With PW91, we obtain for a (010) slab of In2N5Sc2Y (Imm2) (6.9 Å thick layer) an ionization potential of 3.94 eV.
With HSE06@PBE, we obtain for the (001) surface of thenardite (Na2SO4) (Fddd) (15.4 Å film) an ionization potential of 8.38 eV.
With PBEsol, we obtain for a (010) slab of monoclinic HfO2 (P21/c) (10.3 Å thick layer) an ionization potential of 3.66 eV.
With HSE06, we obtain for a (001) slab of clinopyroxene GeMgO3 (C2/c) (10.2 Å thick layer) an ionization potential of 7.53 eV.
Calculations on a (100) slab of stishovite (O2Si) (6.3 Å thick layer) with RPBE+D3 yield an ionization potential of 8.61 eV. In experiments on O2Si (amorphous), the ionisation energy is 9.4 eV.
Calculations on a sheet of 1T-HfS2 (P-3m1) (3 layers) with HSE06@PBE yield an ionization potential of 6.85 eV.
Calculations on a (0001) slab of ilmenite O3SnZn (19.1 Å thick layer) with PBE yield an ionization potential of 6.86 eV.
With PBEsol+D3(BJ), we obtain for a 2D sheet of BiSbTe3 (C2/m) (thickness of 2 layers) an ionization potential of 4.87 eV.
Calculations on a 2D sheet of S4SnZr with PBEsol yield an ionization potential of 6.50 eV.
With r2SCAN, we obtain for a (10-10) slab of CdMg3O6Zn2 (P31m) (14.9 Å thick layer) an ionization potential of 6.01 eV.
With HSE06, we obtain for a (11-20) slab of C2SiTi (P63mc) (8.0 Å thick layer) an ionization potential of 4.73 eV.
Calculations on a (100) slab of HfNNbO3 (P21) (9.9 Å thick layer) with r2SCAN yield an ionization potential of 7.28 eV.
Calculations on a 2D sheet of GeSe2 with LDA yield an ionization potential of 4.65 eV.
Calculations on a (10-10) slab of 2H-AlP (13.4 Å thick layer) with PBE+D3(BJ) yield an ionization potential of 5.57 eV.
With r2SCAN+rVV10, we obtain for a (110) slab of rock-salt AgCl (21.2 Å thick layer) an ionization potential of 5.63 eV. When AgCl (Fm-3m) is measured, the ionisation energy is 6 eV (photoemission threshold).
With LDA, we obtain for a 2D sheet of SeTeW (P-3m1) (thickness of 3 layers) (remark: doubtful) an ionization potential of 5.06 eV.